crystal & system & theory & remark & total energy relative to the ferroelectric orthorhombic phase (Pca21) [meV per formula unit] \\
\hline
orthorhombic Hf$_{0.5}$Zr$_{0.5}$O$_{2}$ (Pbcn, nonpolar) doped with 3.12 cation% Sc and 1.56 anion% F & σ = 0, single SQS configuration, Zr$_{16}$Hf$_{15}$ScO$_{63}$F & PBEsol & not checked against measurements & 88.6 \\
P42/nmc Al:ZrO$_{2}$ (12.5% Al on the cation sublattice, 3.12% compensating V_O on the O sublattice, dopants filling adjacent (010) cation planes in sequence, indexed in the polar-phase cell) & fully relaxed Zr$_{28}$Al$_{4}$O$_{62}$ supercell & HSE06 on r2SCAN+rVV10 geometries & the same calculation in r2SCAN+rVV10 missed its lab check; the polar phase is strongly distorted & -26.1 \\
monoclinic ZrO$_{2}$ of space group P21/c doped with Sc at a 6.25% cation-site fraction and Cl at a 3.12% anion-site fraction & σ = 0, single SQS configuration, Zr$_{30}$Sc$_{2}$O$_{62}$Cl$_{2}$ & r²SCAN & not checked against measurements & -53.6 \\
monoclinic Hf$_{0.25}$Zr$_{0.75}$O$_{2}$, space group P21/c, doped with scandium (12.5% of cation sites) and containing 3.12% compensating oxygen vacancies & σ = 0, single SQS configuration, Zr$_{21}$Hf$_{7}$Sc$_{4}$O$_{62}$ & r²SCAN & not checked against measurements & -48.4 \\